First-principles data

β-Si3N4 (0001) covered by 6.0 F and 6.0 NH per square nanometre, Cl atom (bonded to Al; one of 3 alike) of intact adsorbed AlCl3, coverage 0.67 per nm² by r2SCAN+rVV10 -> bond length Cl-Al 2.10 Å, height above the adsorbate-free surface's top heavy atom 2.1 Å
bare AlN (10-10) substrate, Cl atom (bonded to Al of the surface) of reacted SiHCl3 (split into Cl2HSi (on Al and N) and Cl (on Al)), coverage 1.08 per nm² by r2SCAN+rVV10 (remark: other products may be lower) -> bond length Cl-Al (to the surface) 2.16 Å, height above the adsorbate-free surface's top heavy atom 2.1 Å
bare GaN (10-10) substrate, Cl atom (bonded to Al, and to Ga of the surface; one of 2 alike) of intact adsorbed AlCl3, coverage 1.01 per nm² by r2SCAN+rVV10 (remark: at best metastable, as a reacted form is lower) -> bond length Cl-Al 2.40 Å, bond length Cl-Ga (to the surface) 2.37 Å, height above the adsorbate-free surface's top heavy atom 2.1 Å